Crystal, Symmetry, System, Method, Remark, Result
Zr3Hf2TiGe2Si, "Amm2, orthorhombic", -, DFT (r2SCAN), -, E_form -0.81 eV per atom
intermetallic FeCo3Pt2, "P2/m, monoclinic", -, DFT (r2SCAN), -, volume per atom 12.7 Å3/atom
MgCdO2, R3m, -, DFT-PBEsol, -, K_0 108 GPa
Cs2TaOCl5, "I4mm, tetragonal", -, DFT-PBEsol, -, conduction-band effective mass 1.50 m0
GaAl6P4As3, "R3m, rhombohedral", -, PET-OMat-S (machine-learned potential), -, E_form -0.53 eV per atom
ordered YTe1.25Se0.75, "Fmm2, orthorhombic", -, PET-MAD-S 1.6 (machine-learned potential), -, volume per atom 26.8 Å3/atom
calcium cadmium zinc telluride CaCd2Zn2Te5, "R3m, rhombohedral", -, hybrid DFT (HSE06), -, minimum optical phonon frequency ω_min at the Γ point (imaginary modes negative) 13.91 1/cm
InB4P3As2, "Imm2, orthorhombic", -, PET-OMAD-S (machine-learned potential), -, volume per atom 14.5 Å3/atom
ordered Zr0.25Ti0.75S2, "R-3m, rhombohedral", 3 GPa, DFT (LDA), -, volume per atom 18.0 Å3/atom
Sr2HfS4, I4/mmm, on the lattice of Ba2HfS4, DFT-PBEsol, -, mean nearest-neighbour (NN) spacing 2.636 angstrom; mean distance d_avg of the 9 nearest atoms from the Sr site 3.344 angstrom
cesium rubidium thallium chloride Cs2RbTlCl4, "I4/mmm, tetragonal", "+2% strain along the [001] axis, no transverse cell relaxation", PBEsol+D3(BJ), without LO-TO splitting, ω_max(Γ) 151 1/cm
intermetallic Sc2NbPt6Ni3, "C2/m, monoclinic", -, hybrid DFT (HSE06), -, "near-Fermi-level density of states (DOS, window half-width ≈ 0.4 eV) 0.320 states/eV per atom; energy of mixing ΔE_mix (reference states: ScPt2Ni and NbPt2Ni, both in space group P4/mmm) -15.02 meV per atom"